Calculated properties

We ran rev-vdW-DF2 on ZnEt2 adsorbed on bare Ru(10-10) (coverage 1.09 × 10¹⁴ cm⁻², molecular state) (remark: at best metastable, as a reacted form is lower in r2SCAN+rVV10) and found that its length of the shortest adsorbate-to-surface Zn-Ru bond is 2.57 angstrom.